Simulation summary

crystal & case & method & remark & ΔE(free molecule + empty glass → pre-reaction complex) [eV] \\
\hline
fluorosilicate glass (SiOF) with 7% F (modelled as Si36F8O68) & reaction Si-F + HBr → Si-Br + HF of one molecule with one Si-F bond, at one 1.58 Å bond picked for a low transition state, with the attacked Si bonded to 1 F and 3 O, and the leaving F to 1 Si & r²SCAN+rVV10 & not checked against measurements; the glass is a bond-switching model & -0.43 \\
amorphous Si36N22C28H54 (SiCN:H, [H] = 39 at.%) & reaction Si-CH3 + HF → Si-F + CH4 of one molecule with one Si-CH3 bond, single typical site: bond length 1.87 Å, Si under attack with 1 H and 3 C neighbors, departing C with 3 H and 1 Si neighbors at 105°, 113° and 114° to the bond & PBE0-D3(BJ) on r²SCAN+rVV10 geometries & not checked against measurements; the glass is a bond-switching model & -0.51 \\
SiBCN glass (H atomic fraction 8%, model stoichiometry Si28B24N54C8H10) & reaction B-N + H2 → B-H + H-N of one molecule with one B-N bond, at one representative 1.49 Å bond, attacked B coordinated to 2 N and 1 C, leaving N coordinated to 1 B and 2 Si at 104° and 129° to that bond & r²SCAN on r²SCAN+rVV10 geometries & not checked against measurements; the glass is a bond-switching model; this glass's gap and easiest reactions may be those of defects & -0.06 \\
H-free amorphous silicon oxycarbide with 9 at.% C (Si42C10O64 model) & reaction Si-C + H2 → Si-H + H-C of one molecule with one Si-C bond, at a representative 1.89 Å Si–C bond, with the attacked Si coordinated by 3 O and 1 C, and the leaving C by 4 Si at 107°, 114° and 117° to that bond & rev-vdW-DF2 on r²SCAN+rVV10 geometries & not checked against measurements; the glass is a bond-switching model & -0.15 \\
porous organosilicate glass (SiCOH) with two methyl groups to three Si (modelled as Si27C18O45H54) & reaction Si-CH3 + H2O → Si-OH + CH4 of one molecule with one Si-CH3 bond, at one 1.83 Å bond picked for a low transition state, with the attacked Si bonded to 3 O and 1 C, and the leaving C to 3 H and 1 Si at angles of 110°, 110° and 112° to the bond & rev-vdW-DF2 on r²SCAN+rVV10 geometries & not checked against measurements; the glass is a bond-switching model & -0.34 \\
glassy SiO_x at x = 1.75 (Si40O70 structural model) & reaction Si-O + H2O → Si-OH + H-O of one molecule with one Si-O bond, for one representative 1.63 Å Si–O bond, attacked Si coordinated by 4 O, leaving O by 2 Si, Si–O–Si angle 139° & r²SCAN+rVV10 & not checked against measurements; the glass is a bond-switching model & -0.63 \\
Si32C16O48H32 model of organosilicate glass (SiCOH) in which one bridge in four is CH2 & reaction Si-O + HBr → Si-Br + H-O of one molecule with one Si-O bond, one bond chosen for a low TS, 1.64 Å long, coordination 3 O + 1 C at the attacked Si and 2 Si at the leaving O, angle at that O 135° & r²SCAN+rVV10 & not checked against measurements; the glass is a bond-switching model & -0.12 \\
glassy Si2N2O & reaction Si-N + H2O → Si-OH + H-N of one molecule with one Si-N bond, for one representative 1.75 Å Si–N bond, attacked Si coordinated by 4 N, leaving N by 3 Si, at 90° and 151° to the breaking bond & rev-vdW-DF2 on r²SCAN+rVV10 geometries & not checked against measurements; a learned potential made the glass; other bonds change too & 0.11 \\
P2O5-SiO2 glass with an atomic ratio Si:P of 8:1 (model composition Si32P4O74) & reaction Si-O + HBr → Si-Br + H-O of one molecule with one Si-O bond, for one 1.63 Å Si–O bond chosen for its low-energy transition state, attacked Si coordinated by 4 O, leaving O by 2 Si, Si–O–Si angle 126° & PBE0-D3(BJ) on r²SCAN+rVV10 geometries & not checked against measurements; the glass is a bond-switching model & -0.38 \\
amorphous SiO2 & reaction Si-O + H2S → Si-SH + H-O of one molecule with one Si-O bond, at one 1.62 Å bond picked as typical, with the attacked Si bonded to 4 O, and the leaving O to 2 Si at an angle of 128° to the bond & rev-vdW-DF2 on r²SCAN+rVV10 geometries & not checked against measurements; a learned potential made the glass & 0.58 \\
glassy HfSiO4 & reaction Si-O + H2O → Si-OH + H-O of one molecule with one Si-O bond, one site chosen for a low-lying TS, bond length 1.65 Å, attacked Si neighbors: 4 O, leaving O neighbors: 1 Si + 2 Hf, angles to the bond: 102°, 127° & r²SCAN on r²SCAN+rVV10 geometries & not checked against measurements; a learned potential made the glass; other bonds change too; the search is unsure in glasses with a metal & -0.46 \\
glassy HfAl2O5 & reaction Al-O + H2O → Al-OH + H-O of one molecule with one Al-O bond, for cleavage of one typical Al–O bond of length 1.77 Å, Al center bound to 4 O, departing O bound to 2 Al and 1 Hf, angles at O of 113° and 142° to the bond & PBE0-D3(BJ) on r²SCAN+rVV10 geometries & not checked against measurements; a learned potential made the glass; other bonds change too; the search is unsure in glasses with a metal & 0.45 \\